First-principles data

Q: What does r2SCAN give for the $\mathrm{Si_{Sb}}$ defect (site 3 of 4) in orthorhombic In$_{5}$Al$_{2}$Sb$_{7}$ (Imm2, orthorhombic) (1-in-14 replacement)?
A: The substitution energy is 1.23 eV.

Task: estimate the PBEsol result for the $\mathrm{Se_{As}}$ defect (site 4 of 4) in monoclinic In$_{3}$Ga$_{3}$As$_{4}$Sb$_{2}$ (Pm, monoclinic) (1-in-8 replacement) (remark: doubtful).
Answer: substitution energy -0.13 eV

Task: estimate the LDA result for the $\mathrm{Ta_{Ti}}$ defect in orthorhombic TiWCoPt (Pmmm, orthorhombic) (1-in-8 replacement) (remark: doubtful: it includes the strain energy of another functional's geometry).
Answer: substitution energy 0.33 eV

Task: estimate the MACE-MPA-0 (machine-learned potential) result for Na substituting for Ge in chalcopyrite CdGeAs2 (I-42d) (1 in 8).
Answer: substitution energy 1.15 eV

Task: estimate the PBEsol result for Zr substituting for Ca in BaSrCa2Pt (P2/m) (1 in 12).
Answer: substitution energy 1.25 eV

Task: estimate the PBEsol result for the $\mathrm{S_{O}}$ defect in A-site-ordered perovskite CaMn$_{3}$V$_{4}$O$_{12}$ (1-in-24 replacement).
Answer: substitution energy 4.03 eV

Task: estimate the PBEsol result for the $\mathrm{P_{N}}$ defect (site 1 of 3) in monoclinic ScHf$_{4}$N$_{5}$ (C2/m, monoclinic) (1-in-15 replacement).
Answer: substitution energy 3.31 eV

Q: What does HSE06 give for In substituting for Sn in HgSnAs2 (I-42d) (1 in 8) (remark: doubtful: it includes the strain energy of another functional's geometry)?
A: The substitution energy is 0.22 eV.

Q: What does r2SCAN give for the $\mathrm{Si_{Ga}}$ defect (next to 1 In, 1 S and 2 Se) in a sheet of InGa$_{3}$Se$_{3}$S (1-in-12 replacement) (remark: doubtful)?
A: The substitution energy is 2.00 eV.

Q: What does MACE-MPA-0 (machine-learned potential) give for the $\mathrm{Si_{Al}}$ defect (site 3 of 4) in trigonal ScHf$_{3}$Al$_{8}$ (P3m1, trigonal) (1-in-24 replacement)?
A: The substitution energy is 0.15 eV.

Q: What does PBEsol give for the $\mathrm{Sr_{Ba}}$ defect in monoclinic BaYBSe$_{4}$ (P2$_{1}$/m, monoclinic) (1-in-8 replacement)?
A: The substitution energy is 0.38 eV.

Q: What does MACE-MPA-0 (machine-learned potential) give for B substituting for C (site 2 of 2) in Ti8C3N4 (C2/m) (1 in 6)?
A: The substitution energy is 0.95 eV.

Q: What does PBEsol give for the $\mathrm{Ni_{Ag}}$ defect in trigonal Ag$_{2}$Zn$_{7}$ (P-31m, trigonal) (1-in-6 replacement)?
A: The substitution energy is -0.34 eV.

Q: What does PBEsol give for the $\mathrm{Rh_{Ni}}$ defect in rhombohedral MoNiAl$_{10}$ (R-3, rhombohedral) (1-in-4 replacement)?
A: The substitution energy is -1.43 eV.

Task: estimate the TM result for the $\mathrm{Ta_{Hf}}$ defect in trigonal Hf$_{2}$NbC$_{3}$ (P-3m1, trigonal) (1-in-8 replacement).
Answer: substitution energy 0.60 eV

Q: What does vdW-DF3-opt1 give for the $\mathrm{Ge_{Ga}}$ defect in monoclinic AgCd$_{2}$GaSe$_{4}$ (Pm, monoclinic) (1-in-4 replacement) (remark: doubtful: it includes the strain energy of another functional's geometry)?
A: The substitution energy is 0.80 eV.

Q: What does r2SCAN give for the $\mathrm{Au_{Zr}}$ defect (6-fold site) in Zr$_{3}$AlC$_{2}$ MAX phase (P6$_{3}$/mmc, hexagonal) (1-in-24 replacement)?
A: The substitution energy is 6.74 eV.

Task: estimate the r2SCAN result for Sc substituting for Pt in PtCu3 (Pm-3m) (1 in 8).
Answer: substitution energy 0.03 eV

Task: estimate the r2SCAN+D3(BJ) result for the $\mathrm{Li_{Mg}}$ defect (13-fold site) in tetragonal Mg$_{3}$Sc$_{4}$Cu (P4/mmm, tetragonal) (1-in-12 replacement).
Answer: substitution energy 0.57 eV

Task: estimate the LDA result for the $\mathrm{O_{N}}$ defect (next to 1 Ga and 3 In) in rhombohedral ordered In$_{0.5}$Ga$_{0.5}$N (R3m, rhombohedral) (1-in-14 replacement) (remark: doubtful: it includes the strain energy of another functional's geometry).
Answer: substitution energy -2.19 eV

Task: estimate the r2SCAN+rVV10 result for the $\mathrm{Pt_{Ni}}$ defect (14-fold site) in hexagonal Ni$_{2}$Ge (dinickel germanide) (P6$_{3}$/mmc, hexagonal) (1-in-24 replacement).
Answer: substitution energy 0.06 eV

Task: estimate the r2SCAN+D3(BJ)-ATM result for Bi substituting for Sn in Sn2GeS2Se4 (C2/m) (1 in 6).
Answer: substitution energy 1.27 eV

Q: What does PBEsol give for the $\mathrm{Sn_{Ge}}$ defect in monoclinic Mg$_{2}$Ge$_{2}$PAs$_{3}$ (C2, monoclinic) (1-in-8 replacement)?
A: The substitution energy is -0.04 eV.

Q: What does HSE06 give for the $\mathrm{In_{Pb}}$ defect in rhombohedral La$_{3}$PbC (R-3m, rhombohedral) (1-in-7 replacement) (remark: doubtful: it includes the strain energy of another functional's geometry)?
A: The substitution energy is 0.39 eV.

Task: estimate the HSE06 result for the $\mathrm{Pd_{Pt}}$ defect (10-fold site) in orthorhombic MoPt$_{2}$Si$_{3}$ (Pmc2$_{1}$, orthorhombic) (1-in-8 replacement).
Answer: substitution energy 0.30 eV

Task: estimate the r2SCAN result for Sb substituting for Ti in A15 Ti3Ir (Pm-3n) (1 in 24).
Answer: substitution energy -0.19 eV

Task: estimate the r2SCAN result for the $\mathrm{S_{Br}}$ defect (2-fold site) in tetragonal Rb$_{2}$NaScBr$_{6}$ (I4/m, tetragonal) (1-in-30 replacement).
Answer: substitution energy 2.81 eV

Q: What does r2SCAN give for Ge substituting for As (site 3 of 4) in In3Al3N2As4 (P3m1) (1 in 12)?
A: The substitution energy is 2.09 eV.

Task: estimate the r2SCAN result for the $\mathrm{Zr_{Ti}}$ defect (site 3 of 3) in monoclinic PbTi$_{3}$O$_{7}$ (P2$_{1}$/m, monoclinic) (1-in-12 replacement).
Answer: substitution energy -0.71 eV

Q: What does r2SCAN+D3(BJ)-ATM give for the $\mathrm{Te_{Cl}}$ defect in orthorhombic KO$_{2}$Cl (Cmcm, orthorhombic) (1-in-8 replacement)?
A: The substitution energy is -1.52 eV.

Q: What does SevenNet-l3i5 (machine-learned potential) give for the Cd(Sn) defect (8-fold site) in hexagonal YMn6Ga2Sn4 intermetallic (P6/mmm) (1 out of 12)?
A: The substitution energy is 0.78 eV.

Task: estimate the HSE06 result for Ge substituting for Sb in PtSbSe (P3m1) (1 in 9).
Answer: substitution energy 0.55 eV